Calculations on the gas-phase ion-pair formation e⁻ + TeHEt → TeH⁻ + C2H5⁺ + e⁻ with r2SCAN-D4//ωB97X-D3(BJ) (remark: not checked against measurements) yield a thermochemical threshold energy at 0 K of 8.23 eV.